{"formula": "RbGeBr3", "sg": "Pna2_1, No. 33", "xc": "DFT (r2SCAN)", "electronic dielectric permittivity εel (r2SCAN meta-GGA)": 4.06}
{"formula": "Li2Si2O5", "sg": "Ccc2, No. 37", "xc": "DFT (r2SCAN)", "electronic dielectric permittivity εel (r2SCAN meta-GGA)": 2.41}